r²SCAN + T-matrix run on wurtzite BeO in P6₃mc, no. 186, interstitial hydrogen, charge -1 (remark: not checked against measurements; the defect's scattering is probably a little low; a charged defect's resonance can depend on the cell's size) finished: lowest resonance frequency in phonon scattering from the phase shifts, including broad resonances = 9.3 THz
PBEsol (partly with r²SCAN force constants) + T-matrix run on zinc-blende InP in F4̄3m, no. 216, lithium-on-indium substitution, charge -2 (remark: not checked against measurements; the defect's scattering is probably a little low; a charged defect's resonance can depend on the cell's size; the change in the bonds probably reaches beyond the atoms calculated) finished: lowest resonance frequency in phonon scattering from the phase shifts, including broad resonances = 2.8 THz
PBEsol (partly with r²SCAN force constants) + T-matrix run on 4H-SiC in P6₃mc, no. 186, iron-on-carbon substitution, 4H polytype, quasi-cubic (k) C site, neutral, Fe relaxed off the site, like an interstitial beside a vacancy (remark: not checked against measurements; from a small supercell, whose images affect the defect strongly) finished: lowest resonance frequency in phonon scattering from the phase shifts, including broad resonances = 3.8 THz